Calculated properties

the reaction N2H4* → 2 NH2* on Ir(111) precovered with 7.8 NH per nm², 1.03 nm² cell by harmonic transition-state theory on RPBE//rev-vdW-DF2 (remark: the barrier may be too high, as the path starts above the reactants' lowest state; the layer rearranges into a higher form than its reference, and a lower one may exist) → base-10 logarithm of the per-site reverse rate constant in s⁻¹ at 300 °C and unit coverages -1.6
Ta at the (11-23)[1-100] symmetric tilt grain boundary in hcp Ru, 1.21 at/nm² of solute by RPBE (remark: the same calculation in r2SCAN missed its lab check) → most negative segregation energy among the sites, from the most stable site in bulk Ru (negative = attractive) -0.80 eV
anatase titanium dioxide (I41/amd), Fe dopant on a Ti site by r2SCAN with HSE06 band edges (remark: a charge may not be stable; such peaks were too low in GaN; this method missed its lab check on levels) → PL band maximum ħω_max for radiative capture of a CBM electron in charge state 0 1.02 eV
amorphous SiO2 with 4.1 OH/nm², band of the bend of OH bonded to Si (mixed with the Si-O stretch of OH bonded to Si; motion of the slab's own bonds; the 3rd highest in wavenumber of 3 such; one mode per cell) at the reacting site before the step O-H* + O-SiMe2(NMe2)* → (O)2SiMe2* + HNMe2 (earlier: SiMe2(NMe2)2 binds at O-H and loses NMe2 as HNMe2), in-plane cell area of 1.5 nm² by rev-vdW-DF2 (remark: such values missed their lab check in r2SCAN+rVV10; one small patch, and a learned potential made the glass) → harmonic vibrational frequency 1036 cm^-1
gas-phase dissociation BCl(OiPr)⁻ (in loosely held pieces) → B(OiPr) + Cl⁻ by ωB97M-V//ωB97X-D3(BJ) (remark: not checked against measurements) → ΔE_diss(0 K) 0.77 eV
hafnium nitride (Fm-3m), vacancy-mediated Ag diffusion, Hf-site species + V_Hf pair, chemical-potential range cut off by elemental precipitation or spontaneous vacancies, stability against other compounds not imposed by PBEsol on r2SCAN geometries (remark: the same calculation in r2SCAN missed its lab check; diffusion in real samples may be far faster) → Hf-rich activation energy for diffusion via equilibrium vacancies 5.55 eV, N-rich activation energy for diffusion via equilibrium vacancies 3.65 eV
nickel monosilicide (Pnma), Li impurity, Δμ_i ≤ 0 and vacancy E_f ≥ 0 as the only bounds on the rich limits, no limits from other compounds by DFT-r2SCAN (remark: this method missed its lab check) → Ni-rich equilibrium activation enthalpy of diffusion via V_Si, with its most stable site as the zero of energy 1.99 eV, equilibrium activation energy for diffusion by the Si vacancy mechanism, relative to its most stable site (Si-rich limit) 2.94 eV
freestanding (001)-oriented ZrO2 thin film 6 cation layers thick, cut from the ferroelectric orthorhombic Pca2_1 phase, polar axis [001], 27 Å² surface cell with 1 × (N substituted for O on the P+ surface, H⁺ adsorbed on the P− surface) by r2SCAN+rVV10 (remark: not checked against measurements) → specific surface energy (mean of both faces, relative to the crystal and free NH3 and H2O at 0 K) 2.5 J/m², relative energy (references: monoclinic P21/c bulk, free NH3 and free H2O, 0 K) 741.8 meV per cation, bulk energy of the parent phase with respect to monoclinic P21/c bulk 34.8 meV per cation
gas-phase dissociative electron attachment e⁻ + ReO(OMe) → ReO⁻ + OCH3 by r2SCAN-D4//ωB97X-D3(BJ) (remark: not checked against measurements) → reaction threshold energy from thermochemistry at 0 K 3.16 eV
Y2ReC2 (Pnma), r2SCAN-optimized geometry with lattice parameters b < a < c by HSE06 + Boltzmann transport with a constant relaxation time (remark: the same calculation in r2SCAN missed its lab check on Hall coefficients for a constant mean free path; the mean Hall coefficient's sign depends on the scattering that is assumed) → ordinary low-field Hall coefficient R_H for B ∥ a at 295 K (negative for electrons) -4.09 ×10⁻¹⁰ m³/C, ordinary Hall coefficient for B ∥ b and ω_cτ ≪ 1 at 295 K (R_H < 0 for electrons) 13.4 ×10⁻¹⁰ m³/C, initial slope dρ_H/dB of the ordinary Hall resistivity at 295 K for B ∥ c (negative if electron-like) -7.66 ×10⁻¹⁰ m³/C, orientation-averaged normal Hall coefficient at 295 K (low field, negative for n-type conduction) 0.564 ×10⁻¹⁰ m³/C
gaseous IrMeF3⁻, triplet, anion of: trifluoro(methyl)iridium by ωB97X-D3(BJ) → least positive Hirshfeld spin population of any fluorine atom 0.06, highest Hirshfeld-partitioned spin population at a single F center 0.15
interstitial H near the interface of pseudomorphic Al0.25Ga0.75N on GaN(0001), 5.0 Å into the Al0.25Ga0.75N from interface 1, the Ga face, (0001), of GaN against Al0.25Ga0.75N, bonded to 1 N at charge +1, bonded to 1 Al + 2 Ga at charge -1 by DFT-r2SCAN (remark: one site in one model; shallow levels aren't counted) → most stable defect charge state with the Fermi energy at the valence-band maximum of GaN 1 e, stable defect charge state at E_F = E_C of GaN -1 e